## H interstitial near the GeO2–Ge(001) interface, z = 2.4 Å into a-GeO2 (z = 0 at interface 1), nearest bonded atoms 1 O at q = +1 and 1 O at q = -1
DFT-HSE06 results
remark: one site in one model; the H stays a proton, with its electrons on the stack's own atoms; this method missed its lab check
thermodynamic transition level ε(0/-1) relative to the Ge valence band maximum: 0.02 eV
(0/-1) charge transition level below the CBM of Ge: 0.64 eV
0/-1 CTL referenced to the VBM of amorphous GeO2: 3.51 eV
energy from the 0/-1 transition level up to the amorphous GeO2 CBM: 1.68 eV